Computed values

a-InGaZnO4 (low density, 5.24 g/cc), O atom (bonded to 1 In and 2 Zn; to 1 In, 1 Ga and 2 Zn without the defect; 2.14 Å from the defect) at an O vacancy (charge 0; the missing O was bonded to 1 In, 1 Ga and 1 Zn; nearest metals Zn at 1.6 Å, Ga at 1.8 Å, In at 2.5 Å, Zn at 2.6 Å and In at 3.1 Å)
functional: r²SCAN
remark: such values missed their lab check; a learned potential made the glass
¹⁷O QCC (C_Q): 4.58 MHz
η (EFG): 0.82